Calculated properties

1. diamond cubic silicon (#227), Ge at a substitutional site adjacent to an interstitial Cr atom, charge +1, spin 5/2, about C2v symmetry, nucleus: Si with 4 Si at 2.33 to 2.42 Å and 1 Cr at 2.47 Å, 2.47 Å from the atom with the most spin, mean of 2 alike: PBEsol on HSE06 geometries net spin within the atom's Voronoi cell 0.130 electrons